Calculated properties

formula; space group; system; method; remark; result
rhombohedral YOF; -; Sb(Y) defect; hybrid DFT (HSE06); -; "nearest-neighbour Sb–O distance, charge state +2 1.90 Å; Sb displacement from the ideal lattice site, charge state +2 0.24 Å; nearest-neighbour Sb–O distance, charge state 0 2.05 Å; Sb displacement from the ideal lattice site, charge state 0 0.18 Å"
WSi2; I4/mmm; Ni diffusion via vacancies, substitutional on the Si site, paired with a Si vacancy, chemical potentials limited by the elemental phases or spontaneous vacancy formation, competing compounds neglected; DFT (r2SCAN); "this method missed its lab check; may not be converged with the cell's size; a lower, disordered structure isn't counted; diffusion in real samples may be far faster"; "activation energy for diffusion including vacancy formation in the tungsten-rich limit 2.47 eV; activation energy for diffusion including vacancy formation in the silicon-rich limit 2.94 eV"
reaction Ru(C6H6)(tmm)* + O* → Ru(C6H6)* + CH2C(CH2)CH2O* on Ru(0001); -; tmm: trimethylenemethane; RPBE//rev-vdW-DF2; this method puts whole depositions too far uphill; surface reaction energy ΔE, each adsorbate in its own cell -1.25 eV
Pca2₁ Hf0.5Zr0.5O2 with 6.25% V on cation sites and 3.12% N on anion sites; -; stress-free cell, one SQS of composition Hf15Zr15V2O62N2, uniform +P to -P reversal, polar ↔ spacer layers; DFT (r2SCAN); not checked against measurements; "E_reversed − E_initial (dopants fixed in place) 16.9 meV per formula unit; c-axis spontaneous polarization, half the polarization change on switching 43.8 μC/cm2"
amorphous HfO2 with 6.7 OH/nm²; -; "bis(cyclopentadienyl)dimethylhafnium adsorbed on a full inhibitor layer of acetylacetone (enol) (bound by Hacac + OH* → C5H7O2* + H2O; 3.3 per nm²), 1.19 nm² slab cell, gas phase at 10 Pa"; transition-state theory on ωB97M-V//r2SCAN+rVV10; "not checked against measurements; one patch of a glass that a learned potential made; with estimated vibrations"; log10 of the equilibrium fractional coverage by the intact molecule at 250 °C, ignoring reactions -7.5
clean Si(100)-p(2×2) surface with asymmetric dimers; -; "C atom (bonded to H, 2 C and Ru; one of 9 alike) of intact adsorbed RuCp2, 0.85 nm⁻² coverage"; r2SCAN on r2SCAN+rVV10 geometries; partly dissociated, with a bond stretched by over 18%; "Bader atomic charge q(C) in the electronic ground state -0.12 e; C Bader charge (core-hole state, incl. hole charge) -1.23 e; increase in the adsorbate's Bader electron population with the core hole (an overestimate of the charge transfer) 0.27; range of initial-state C 1s core-level shifts among like atoms (max − min) 0.59 eV"
P_Si in Ti5Si3(0001) (Si/Ti-terminated, site depth 2.6 Å); -; -; RPBE on rescaled rev-vdW-DF2 geometries; the same calculation in rev-vdW-DF2 missed its lab check on pure metals; "reaction energy of P-for-Si substitution by PH3 gas, with 3/2 H2(g) and solid Si as by-products -0.75 eV; ΔE_seg (this site minus the equivalent site at 5.1 Å depth) 0.01 eV"
adsorbed CH3CNHCH2 on Ni/Si-terminated NiSi(111); -; -; rev-vdW-DF2; this method missed its lab check; formation energy taking CH4(g), NH3(g) and H2(g) as reference states 2.29 eV
Ge-substituted rutile TiO2 (5 Ge_Ti per 8-f.u. cell); -; one quasi-random cell, stress-free, space group Immm, the ideal rutile cell's axes a ≤ b, single domain at 0 K and fixed strain; DFT (LDA); "the same calculation in r2SCAN+rVV10 missed its lab check; undoped rutile TiO2 comes out much too soft"; "b-axis relative permittivity between −1 and +1 MV/cm 37.9; induced dielectric polarization P_ind (E ∥ b, 1 MV/cm) 3.26 μC/cm2; W_st (1 MV/cm, E ∥ b) 1.61 J/cm³"
butanal adsorbed on β-Si3N4(0001) with 6.0 F and 6.0 NH per nm²; -; coverage 0.67 per nm², intact; r2SCAN+rVV10; not checked against measurements; adsorbate binding energy E_b (more negative = stronger binding) -0.66 eV
the Σ73 (1 1 12)[1-10] symmetric tilt grain boundary in bcc Mo; -; -; RPBE; "the same calculation in r2SCAN missed its lab check; may depend on the cell's size"; grain boundary energy 1.465 J m⁻²
exchange reaction NbF5(g) + BH3(g) → NbHF4(g) + BH2F(g); -; -; r2SCAN-D4//ωB97X-D3(BJ); not checked against measurements; 298 K reaction enthalpy 21.8 kJ mol⁻¹